First-principles data

RPBE predicts that S substituting for Sc at the Σ5 (210)[001] symmetric tilt grain boundary in L12 Al3Sc (0.89 solute atoms per nm²) (remark: not checked against measurements) has an E<sub>seg</sub> at the most stable site vs. the same site type in bulk Al<sub>3</sub>Sc (negative if bound) of -1.16 eV.